Simulation summary

When a La–F defect pair (La_Hf–F_i) in monoclinic hafnia (charge -2, atom: F with 3 Hf at 2.21 to 2.83 Å, 7 O at 2.35 to 2.72 Å and 1 La at 2.47 Å, part of the defect) is calculated with r2SCAN ΔSCF (remark: such values missed their lab check, which had only other elements), the core-level F 1s binding-energy shift (relative to F on O's site at charge +1) is -2.11 eV, the initial-state part of the F 1s shift (relative to F on O's site at charge +1) is -1.96 eV and the final-state (screening) part of the F 1s shift (relative to F on O's site at charge +1) is -0.15 eV.